Calculated properties

1. hexagonal BeLiSb [No. 186]: derived from AFQMC on cohesion (with the RPA's size correction) electron correlation contribution to the cohesive energy 1.35 eV per atom